DFT results

crystal & system & functional & remark & C_Q(¹⁷O) [MHz] \\
\hline
amorphous InGaZnO4 & O atom (bonded to 1 In, 1 Ga and 1 Zn; 3.72 Å from the defect) at an O vacancy holding two H (charge +2; as one H on metal and a hydroxyl; the missing O was bonded to 1 In, 1 Ga and 1 Zn; nearest metals Ga at 1.8 Å, In at 2.4 Å, Zn at 2.5 Å, Zn at 3.0 Å and Ga at 3.6 Å) & LAK on r²SCAN geometries & such values missed their lab check; a learned potential made the glass & 4.00 \\